Computed values

When Ni₂Ta₃ (I4/mmm) is calculated with r2SCAN, the density of states within about 0.2 eV of the Fermi energy is 0.697 states/eV per atom.

We ran LDA on Heusler SnNi₂Nb(110) (film thickness 10.8 Å) and found that its density of states within about 0.2 eV of the Fermi energy is 0.598 states/eV per atom.

We ran LDA on Al₃ZnY₄ (P4/mmm) and found that its density of states within about 0.2 eV of the Fermi energy is 0.500 states/eV per atom.

We ran PBEsol on Sn₂NiAuPd(11-20) (P3m1) (film thickness 6.6 Å) (remark: doubtful) and found that its density of states within about 0.2 eV of the Fermi energy is 0.483 states/eV per atom.